DFT results

PBE gives ScAl$_3$O$_6$ (No. 6) an average of the 5 shortest interatomic distances from the Sc site of 2.028 Å.

PBE gives scandium aluminate (No. 9) an average of the 5 shortest interatomic distances from the Sc site of 2.070 Å.